| compound | symmetry | system | theory | remark | isotropic hf interaction constant a of ⁶⁹Ga [MHz] | ⁶⁹Ga anisotropic hyperfine parameter b (A∥ = a + 2b) [MHz] |
|---|---|---|---|---|---|---|
| wurtzite GaN | P63mc | Zn on Ga's site, charge 0, spin 1/2, about Cs symmetry, nucleus: Ga with 4 N at 1.93 to 1.95 Å, 1.95 Å from the atom with the most spin | HSE06 | the isotropic part lacks core polarization | -85.4 | 1.28 |
| beta-Ga2O3 | - | Mn_{Ga}, charge +1, spin 3/2, on the Ga site with 6 O at a mean 2.00 Å, about Cs symmetry, nucleus: Ga with 4 O at 1.82 to 1.89 Å, 3.31 Å from the atom with the most spin | DD-PBE0 on HSE06 geometries | the isotropic part lacks core polarization | 6.91 | 0.87 |